Formula & Method & Remark & Δ‡H at 298 K (one step) [kJ mol⁻¹] & Activation entropy ΔS‡ at T = 298 K and p = 1 bar for a single step [J/(mol K)] \\
\hline
the gas-phase reaction GaEtCl2 → GaHCl2 + C2H4 & PBE0-D3(BJ) & the same calculation in ωB97M-V missed its lab check & 194.1 & -19 \\